Calculated properties

Calculations on S atom adsorption on the (111) surface of Ni (nickel) in Fm$\bar{3}$m, cubic (S adsorbed in the fcc site at the terrace center, coordinated to 3 terrace Ni atoms, on unreconstructed stepped (557) with 12.0 Å terraces and close-packed, square-microfacet A steps, one S every 7.3 Å along the step direction) with RPBE on rescaled PBEsol geometries yield a S magnetic moment of 0.1 Bohr magnetons.